RPBE//rev-vdW-DF2 predicts that atomic N on Rh (111) pre-dosed with Me-amd at 2.5 nm⁻² (1.57 nm² cell, Me-amd: N,N'-dimethylacetamidinate) (remark: the same calculation in rev-vdW-DF2 missed its lab check on clean surfaces; the clean surface's cell may differ in width) has a change in adsorption energy from the clean surface (positive if weaker) of 0.02 eV. RPBE//rev-vdW-DF2 gives Al(CH3)2Cl adsorbed on Al-terminated Al3Ti(110) precovered with 3.6 N(CH3)2 per nm² (1.4 nm² cell) (remark: the same calculation in rev-vdW-DF2 missed its lab check on clean surfaces; an adsorbed state may be short-lived; an adsorbate has partly split; it binds differently on the clean surface) a change in adsorption energy from the clean surface (positive if weaker) of 0.44 eV. r2SCAN+rVV10//rev-vdW-DF2 predicts that Mo(N(CH₃)₂)4 adsorbed on the Mo(321) surface carrying 5.4 preadsorbed Al atoms per nm² (surface cell area 1.67 nm²) (remark: the same calculation in rev-vdW-DF2 missed its lab check on clean surfaces; an adsorbed state may be short-lived; the clean surface was searched harder than the layer) has a change in adsorption energy from the clean surface (positive if weaker) of 1.77 eV. rev-vdW-DF2 predicts that SiH₃ on CoSi(100) (Co/Si termination) precovered by N,N′-diisopropylacetamidinate at 1.3 per nm² (1.56 nm² cell, iPr-amd: N,N'-diisopropylacetamidinate) (remark: this method missed its lab check on clean surfaces; the clean surface's cell may differ in width) has a change in adsorption energy from the clean surface (positive if weaker) of -0.15 eV.